First-principles data

1. aluminum chromium oxide Al3CrO6 (R3): r2SCAN modulus of rigidity 152 GPa, Young's modulus 379 GPa
2. lanthanum aluminum tin antimonide La6Al14Sn20Sb19 (P-3m1), gap: HSE06, wavelength: 365, period: 100, width: 30, height: 150: Meep, on r2SCAN wire-grid polarisation extinction ratio for 365 nm light 54.6 dB, WGP transmittance at 365 nm 59 %
3. Y2ON (I4_1/amd): r2SCAN, for the best-conducting or the mean polarisation energy ħω_pl of the lowest plasma resonance (highest-conductivity or mean polarisation) 2.70 eV
4. Fe2O(CO2)F4 (P2_1/c), element: O: HSE06, with a core hole and no reference average O 1s core-electron binding energy (CEBE) computed with a core hole in HSE06 528.92 eV
5. iron vanadium oxide FeVO4 (P-1): PBEsol, on the structure from r2SCAN+U, of the electrons alone, at long wavelengths PBEsol refractive index 3.978, optical birefringence from the PBEsol functional 1.213
6. InS (Immm): TASK theoretical electronic band gap 2.34 eV; vs experimental value: InS (orthorhombic, Pnnm): band gap 1.9 eV
7. Pt2SnSiSe2 (R3), temperature: 900, bands: hse06, doping: 19: Boltzmann transport in two models of scattering (r2SCAN's bands fitted to HSE06's, with spin-orbit coupling) two-signed Seebeck coefficient S (T = 900 K) -329 μV/K
8. thallium titanium oxide Tl2Ti2O7 (Fd-3m): r2SCAN, with independent particles extinction coefficient k of the film at 248 nm 1.40, n_film(248 nm) 1.97
9. MoCoP (Pnma), start: r²SCAN: G0W0@r2SCAN hot-electron lifetime at 2 eV (G0W0) 4.4 fs, G₀W₀ IMFP for 2 eV electrons 1.2 nm, inelastic lifetime τ of 2 eV holes in the G0W0 approximation 4.6 fs, hot-hole inelastic mean free path λ_h at 2 eV from one-shot GW 0.6 nm, G₀W₀ IMFP for 5 eV electrons 0.8 nm
10. β-Ga2O3: HSE06 κ_L along the highest-κ_L direction (BTE, HSE06, 300 K) 20.67 W m-1 K-1
11. Nb(BO3)(TeO3) (P3): r2SCAN+rVV10 bulk modulus B_0 51 GPa
12. cobalt manganese oxide Co4Mn5O10 (Cc), temperature: 300: Boltzmann equation in r2SCAN+U (remark: without scattering by spins) κ_l,avg at T = 300 K from r²SCAN+U 4.56 W m-1 K-1, κ_lat along the lowest-conductivity axis (T = 300 K, BTE, r²SCAN+U) 3.60 W m-1 K-1, lattice thermal conductivity anisotropy κ_max/κ_min at 300 K (r2SCAN+U, BTE) 1.67
13. BaAu2Bi2 (I4/mmm): r2SCAN+rVV10 ΔH_f -0.54 eV/atom
14. NaSbS2 (C2/c): r2SCAN+rVV10 density ρ 3.77 g/cc, energy of cohesion 3.28 eV/atom; vs experimental value: NaSbS2 (β, NaCl type, high-temperature modification, Fm-3m): density 3.6 g/cm³ (X-ray density)
15. vanadium nickel boride V4NiB4 (Immm), (010) surface, spin-paired calculation: PBEsol E_surf 3.27 J/m²
16. magnesium titanium cobalt iodide Mg2Ti9Co2I5 (P-4m2): r2SCAN (remark: the magnetic order is undecided) total magnetic moment per atom 0.08 μB per atom
17. orthorhombic ZnGeN2 (100): r2SCAN E_surf 1.83 J/m²
18. Sr2PaP3 (C2/m): r2SCAN+rVV10 total magnetic moment per atom 0.00 μB per atom
19. calcium oxide CaO2 (C2/c): r2SCAN volume per atom 12.6 A^3/atom
20. AuSbS2 (C2/c): HSE06 theoretical electronic band gap 2.09 eV
21. orthorhombic perovskite SrSnO3 (Pnma): r2SCAN ΔH_f -2.48 eV/atom
22. yttrium bismuth aluminum oxide YBiAl2O6 (Pmc2_1): r2SCAN total magnetic moment per atom 0.00 μB per atom
23. La2NpO4S (Amm2): r2SCAN+U (remark: the magnetic order is undecided) total magnetic moment per atom 0.38 μB per atom
24. CuAl2AsSe2 (I-4m2): r2SCAN lattice contribution to the thermal conductivity along a at 300 K (Boltzmann transport, r2SCAN functional) 10.04 W m-1 K-1, κ_ph(300 K) parallel to b from the Peierls–Boltzmann equation at the r²SCAN level 10.04 W m-1 K-1, κ_ph ∥ c (300 K, BTE, r2SCAN) 4.79 W m-1 K-1, phonon MFP at 50% of cumulative κ_L at 300 K from the Boltzmann transport equation with r2SCAN 92.8 nm, isotropic average of the lattice thermal conductivity tensor at 300 K without isotopic disorder (phonon Boltzmann equation, r2SCAN meta-GGA) 8.41 W m-1 K-1, four-phonon scattering rate of heat-carrying phonons normalized to their total rate at 300 K (Boltzmann equation, r2SCAN functional) 15.9 %